Computed values

SCAN+rVV10 gives germanium ditelluride in P41212 (remark: doubtful: it includes the strain energy of another functional's geometry) an E_form of 0.08 eV atom⁻¹.
PET-OMat-S (machine-learned potential) predicts that Mg2Cd4Te3Se3 in P1 has an E_form of -0.71 eV atom⁻¹.
r2SCAN+rVV10 predicts that lead diselenide in I4/mcm has an E_form of -0.42 eV atom⁻¹.
r2SCAN meta-GGA gives rammelsbergite (nickel diarsenide) in Pnnm an E_form of -0.29 eV atom⁻¹.
BEEF-vdW predicts that InGa5Sb3BiAs2 in Pm (remark: doubtful: it includes the strain energy of another functional's geometry) has an E_form of -0.13 eV atom⁻¹.
r2SCAN+rVV10 predicts that Nb7WCo16 in P-43m (remark: doubtful: it includes the strain energy of another functional's geometry) has an E_form of 0.02 eV atom⁻¹.
SevenNet-l3i5 (machine-learned potential) gives Hf3VN4 in Pm-3m (remark: not the ground state) an E_form of -1.59 eV atom⁻¹.
HSE06 hybrid DFT predicts that Fe4Pt2Pd2Ni in C2/m (remark: doubtful: it includes the strain energy of another functional's geometry) has an E_form of -0.36 eV atom⁻¹.
optB86b-vdW predicts that Na2TlAs in P21/m (remark: doubtful: it includes the strain energy of another functional's geometry) has an E_form of -0.31 eV atom⁻¹.
DFT (PBEsol) gives Cs2TaBrCl3I2 in Fmm2 an E_form of -1.49 eV atom⁻¹.
optB88-vdW gives Mg3PdAu5Zn3 in Imm2 (remark: doubtful: it includes the strain energy of another functional's geometry) an E_form of -0.43 eV atom⁻¹.
r2SCAN meta-GGA predicts that Li7Mg5Ni4Ag2 in Cm has an E_form of 0.03 eV atom⁻¹.